{"formula": "tetragonal Ni₂ScGe₂", "sg": "I4/mmm, No. 139", "xc": "r²SCAN", "lowest optical phonon at the zone centre (negative if imaginary) [cm⁻¹]": 96.64, "resistivity from phonons at 300 K (in the basal plane) [μΩ cm]": 35.59, "resistivity from phonons at 300 K (along c) [μΩ cm]": 18.52, "electron-phonon coupling constant λ": 0.555, "electrons' mean free path at 300 K [nm]": 4.241}
{"formula": "MoP", "sg": "P-6m2", "case": "+1.5% biaxial strain in the (11-20) plane", "xc": "PET-OMat-S (machine-learned potential)", "lowest optical phonon at the zone centre (negative if imaginary) [cm⁻¹]": 348.2}
{"formula": "anatase hafnium oxide", "xc": "GGA-PBEsol", "lowest optical phonon at the zone centre (negative if imaginary) [cm⁻¹]": 116.5, "mean lattice thermal conductivity at 300 K [W/(m K)]": 17.20, "lattice thermal conductivity across the c axis at 300 K [W/(m K)]": 21.20, "lattice thermal conductivity along the c axis at 300 K [W/(m K)]": 9.190, "mean lattice thermal conductivity at 300 K with a single isotope of each element [W/(m K)]": 17.27, "lab value": "HfO2 (monoclinic, P21/c): thermal conductivity 1.14 W/(m K); HfO2 (phase not stated): thermal conductivity 1.14 W/(m K) (298 to 698 K)"}
{"formula": "tetragonal CaHfPt₂Sn", "sg": "I-4m2, No. 119", "xc": "HISS", "lowest optical phonon at the zone centre (negative if imaginary) [cm⁻¹]": 82.43}
{"formula": "CoNiFe", "sg": "Imm2", "xc": "r²SCAN", "lowest optical phonon at the zone centre (negative if imaginary) [cm⁻¹]": 112.6}
{"formula": "Ag2Tl", "sg": "Cm", "case": "on the lattice of Ag2Al", "xc": "GGA-PBEsol", "lowest optical phonon at the zone centre (negative if imaginary) [cm⁻¹]": 66.49}
{"formula": "monoclinic CdSbO₂F", "sg": "P2₁/m, No. 11", "case": "(100) in-plane biaxial strain of +0.5%", "xc": "SevenNet-l3i5+D3(BJ) (machine-learned potential)", "lowest optical phonon at the zone centre (negative if imaginary) [cm⁻¹]": -54.54}
{"formula": "LaZnPO", "sg": "R-3m", "xc": "HSE03", "lowest optical phonon at the zone centre (negative if imaginary) [cm⁻¹]": 77.78}
{"formula": "Zr3Mo3C4", "sg": "C2", "xc": "PET-OMAD-S (machine-learned potential)", "lowest optical phonon at the zone centre (negative if imaginary) [cm⁻¹]": 63.08}
{"formula": "tetragonal TaNi₂Al", "sg": "P4/mmm, No. 123", "xc": "r²SCAN", "lowest optical phonon at the zone centre (negative if imaginary) [cm⁻¹]": 142.2}
{"formula": "tetragonal Ni₂CuAl", "sg": "I4/mmm, No. 139", "case": "(001) in-plane biaxial strain of +0.5%", "xc": "HSE", "lowest optical phonon at the zone centre (negative if imaginary) [cm⁻¹]": 194.4}
{"formula": "tetragonal Y₆Pd₂LiAg₃", "sg": "I4mm, No. 107", "xc": "GGA-PBEsol", "lowest optical phonon at the zone centre (negative if imaginary) [cm⁻¹]": 39.84}